Calculated properties

r2SCAN on HSE06 geometries run on α-Al2O3 [R-3c], interstitial Ni, charge -1, spin 1/2, about C1 symmetry, nucleus: Ni with 3 O at 1.97 to 2.22 Å and 4 Al at 2.18 to 2.28 Å, part of the defect and with the most spin (remark: transition-metal guests' couplings missed their lab check; this charge is never the stable one) finished: b(⁶¹Ni) (A∥ = a_iso + 2b) = -16.3 MHz
DD-PBE0 on HSE06 geometries run on diamond cubic Si, zinc-nickel pair (Zn_Si–Ni_i), charge -1, spin 1/2, about Cs symmetry, nucleus: Ni with 5 Si at 2.30 to 2.34 Å and 1 Zn at 2.38 Å, part of the defect and with the most spin (remark: transition-metal guests' couplings missed their lab check; the orbital term is left out, and may be large) finished: b(⁶¹Ni) (A∥ = a_iso + 2b) = 23.0 MHz